First-principles data

Calculations on Re₅Ta₄Ti [P4/mmm] with HSE06 yield a computed energy band gap of 0.0 eV.